DFT results

Q: What does HSE06 give for defect chalcopyrite HgGa2Se4 (I-4)?
A: The calculated bandgap is 1.90 eV.
As measured, it has a band gap of 1.95 eV (single crystal, photoelectric measurements).

Q: What does r2SCAN+U give for Y3Cu8MgO16 (yttrium copper magnesium oxide) (P1) (remark: the magnetic order is undecided)?
A: The magnetization M is 0.04 Bohr magnetons per atom.

Task: estimate the Meep, on r2SCAN with the gap of HSE06 result for ReP3 (Pnma).
Answer: WGP extinction ratio at 193 nm 24.8 dB and TM transmittance of the wire-grid polarizer at 193 nm 40 %

Task: estimate the r2SCAN result for Al2Ti2SnGeSiO13 (P3).
Answer: ε(0) 11.7

Task: estimate the r2SCAN result for the (102) surface of BeZnSn2As4 (beryllium zinc tin arsenide) (I-4).
Answer: E_surf 0.78 J m-2

Task: estimate the Boltzmann equation in PET-MAD, on a structure that the potential relaxed and DFT didn't result for YSi8O (R-3m) (temperature: 300).
Answer: wave-like tunneling fraction of κ_L at room temperature from the Boltzmann transport equation with a machine learning potential 2.47 %, fractional four-phonon scattering rate Γ_4/Γ_tot of heat-carrying phonons at room temperature from the Boltzmann transport equation (BTE) using an ML interatomic potential 6.2 %, thermal-conductivity-weighted median phonon mean free path at room temperature from the BTE with a machine-learning interatomic potential 60.4 nm, lattice thermal conductivity κ_a at room temperature (Boltzmann transport, ML potential) 37.79 W m⁻¹ K⁻¹, MLIP-based phonon thermal conductivity in the b direction at room temperature from Boltzmann transport theory 37.79 W m⁻¹ K⁻¹ and c-axis lattice thermal conductivity at room temperature from the Boltzmann transport equation with a machine-learned potential 12.82 W m⁻¹ K⁻¹

Q: What does HSE06 give for tin monoarsenide (C2/m)?
A: The calculated min. direct gap is 0.53 eV.

Task: estimate the r2SCAN result for Fe2IrB (iron iridium boride) (I-4).
Answer: heat of formation -0.17 eV per atom

Task: estimate the LDA, for one domain at 0 K result for Sc6Ti2O13 (scandium titanium oxide) (Amm2).
Answer: absolute c-axis piezoelectric strain coefficient d_33 0.0 pC/N

Task: estimate the HSE06, on the structure from r2SCAN, of the electrons alone, at long wavelengths result for vanadium dioxide fluoride (Cc).
Answer: birefringence Δn calculated with HSE06 0.466 and refractive index n (HSE06) 1.944

Q: What does TASK give for Li6Mg2SnS6 (lithium magnesium tin sulfide) (R-3)?
A: The calculated bandgap is 3.44 eV.

Task: estimate the r2SCAN+U result for SrMn(CO3)2 (P63/m).
Answer: minimum optical vibrational frequency 44 1/cm

Q: What does r2SCAN give for the (10-11) surface of ScW4C5 (P63/mmc)?
A: The E_surf is 3.41 J m-2.

Task: estimate the r2SCAN+U result for Ba2VWO6 (barium vanadium tungsten oxide) (Fm-3m).
Answer: magnetization M 0.00 Bohr magnetons per atom

Q: What does r2SCAN+rVV10 give for the (0001) surface of Hg3Mo8Se16 (mercury molybdenum selenide) (R3m)?
A: The E_surf is 0.19 J m-2.

Q: What does HSE06 give for Rb2Pd3Te4 (rubidium palladium telluride) (Fmmm) (temperature: 300)?
A: The lattice thermal conductivity along the most conductive direction at room temperature from the Boltzmann transport equation with HSE06 is 0.60 W m⁻¹ K⁻¹, the mean lattice contribution to the thermal conductivity at room temperature with all elements monoisotopic (Boltzmann equation, HSE06) is 0.45 W m⁻¹ K⁻¹, the 4-phonon scattering normalised by total scattering for heat-transporting modes at room temperature (phonon Boltzmann equation, HSE06 hybrid DFT) is 23.0 %, the phonon MFP at 50% of cumulative κ_L at room temperature from the HSE06 Boltzmann transport equation is 5.9 nm, the lattice contribution to the a-axis thermal conductivity at room temperature (HSE06 + BTE) is 0.60 W m⁻¹ K⁻¹ and the b-axis lattice thermal conductivity at room temperature (HSE06, phonon BTE) is 0.55 W m⁻¹ K⁻¹.

Q: What does r2SCAN+rVV10 give for Hg2TaNbH2S4 (P-6m2)?
A: The shear modulus is 24 GPa and the elastic modulus is 61 GPa.

Task: estimate the r2SCAN result for HgTa2O6 (Pbcn).
Answer: magnetization M 0.00 Bohr magnetons per atom

Q: What does HSE06 give for CaB6O4N4 (C2/c)?
A: The magnetization M is 0.00 Bohr magnetons per atom.

Q: What does r2SCAN give for ZnGa2GeP4 (I-4)?
A: The ρ is 4.15 g/cm³, the E_hull (compound itself excluded from the hull) is 8 meV atom⁻¹ and the cohesive energy per atom is 3.47 eV per atom.

Task: estimate the r2SCAN+rVV10 result for In2SeS2 (I41md).
Answer: heat of formation -0.67 eV per atom

Task: estimate the r2SCAN+rVV10, for the best-conducting or the mean polarisation result for ordered Ta1.5Nb0.5N3 (P63/mcm).
Answer: energy of the lowest-lying plasmon mode for the most conducting or the mean polarization 1.05 eV

Task: estimate the r2SCAN+rVV10 result for Mn2ZnAl6Sb6Te3 (R3) (gap: HSE06, wavelength: 248, thickness: 500).
Answer: calculated Kane energy E_P of the lowest direct interband transition 0.00 eV

Q: What does PBEsol give for the (110) surface of NiGa2 intermetallic (Fm-3m) (non-spin-polarized)?
A: The workfunction is 4.65 eV.

Q: What does r2SCAN give for K6AlO3 (potassium aluminum oxide) (C2/m) (wavelength: 633, thickness: 10)?
A: The ⟨σ_abs⟩/V over the 400–700 nm band for a small sphere in H₂O is 7.8 μm² per μm³, the ⟨σ_abs⟩/V over the 700–1350 nm band for a small sphere in H₂O is 56.0 μm² per μm³ and the mean imaginary relative permittivity ε″ due to interband transitions in the 800–2500 nm range is 5.5.

Task: estimate the r2SCAN+U result for ZnFeO2 (zinc iron oxide) (P42/mmc) (temperature: 300) (remark: without scattering by spins).
Answer: lattice thermal conductivity along the most conductive direction at room temperature (BTE, r2SCAN+U) 26.92 W m⁻¹ K⁻¹, average lattice thermal conductivity of the isotopically pure crystal at room temperature (BTE, r2SCAN+U) 23.05 W m⁻¹ K⁻¹, κ_ph,a (300 K, r2SCAN+U BTE) 26.92 W m⁻¹ K⁻¹, lattice contribution to the thermal conductivity along b at room temperature (Peierls–Boltzmann equation, r2SCAN with a Hubbard U correction) 26.92 W m⁻¹ K⁻¹ and c-axis lattice thermal conductivity at room temperature from the Boltzmann transport equation with r2SCAN+U 13.04 W m⁻¹ K⁻¹

Task: estimate the Boltzmann equation in PET-MAD, on a structure that the potential relaxed and DFT didn't result for ordered Ga0.2Al0.8As (R3m) (temperature: 300).
Answer: wave-like tunneling fraction of κ_L at room temperature from the Boltzmann transport equation with a machine learning potential 0.00 %, fractional four-phonon scattering rate Γ_4/Γ_tot of heat-carrying phonons at room temperature from the Boltzmann transport equation (BTE) using an ML interatomic potential 14.0 %, thermal-conductivity-weighted median phonon mean free path at room temperature from the BTE with a machine-learning interatomic potential 211.5 nm, lattice thermal conductivity κ_a at room temperature (Boltzmann transport, ML potential) 50.32 W m⁻¹ K⁻¹, MLIP-based phonon thermal conductivity in the b direction at room temperature from Boltzmann transport theory 50.32 W m⁻¹ K⁻¹ and c-axis lattice thermal conductivity at room temperature from the Boltzmann transport equation with a machine-learned potential 31.07 W m⁻¹ K⁻¹

Task: estimate the G0W0@r2SCAN (with r2SCAN's spin-orbit coupling added) result for BaI2 (Fm-3m).
Answer: smallest direct bandgap in single-shot GW (G₀W₀) with spin–orbit effects 5.68 eV and calculated E_g,dir − E_g (G0W0+SOC) 0.00 eV

Q: What does r2SCAN+rVV10 give for Bi3InTe4 (bismuth indium telluride) (Pm)?
A: The a-axis plasma frequency is 1.11 eV, the ω_p (E ∥ b) is 1.09 eV, the ω_p (E ∥ c) is 0.69 eV and the intraband plasma frequency maximised over crystal directions is 1.11 eV.

Q: What does HSE06 give for Cs11BaYZr5As12 (P1)?
A: The calculated min. direct gap is 1.34 eV and the calculated E_g^SOC is 1.33 eV.

Task: estimate the r2SCAN+U result for Sr2CuO2F2 (I4/mmm).
Answer: largest site-resolved magnetic moment 0.54 μB, magnetization 0.00 T and E(lowest non-FM order) − E(FM) -134 meV per magnetic atom

Task: estimate the r2SCAN+D4 result for Y2NBrF (P-3m1).
Answer: interlayer sliding barrier 0.77 meV/Å² and interlayer sliding barrier (at the harder gap if there are two) 0.77 meV/Å²